Simulation summary

| crystal | system | theory | remark | ¹¹⁵In quadrupolar coupling constant C_Q [MHz] |
|---|---|---|---|---|
| amorphous indium zinc oxide with an atomic In:Zn ratio of 2:1 | In atom (bonded to 6 O; to 5 O without the defect; 2.61 Å from the defect) at an O vacancy holding two H (charge 0; as two H on metals; the missing O was bonded to 4 In; nearest metals In at 1.7 Å, In at 2.4 Å, In at 2.4 Å, In at 2.8 Å and Zn at 3.7 Å) | HSE06 on r²SCAN geometries | such values missed their lab check, which had only other elements; a learned potential made the glass; includes a lasting rearrangement of the glass | 376 |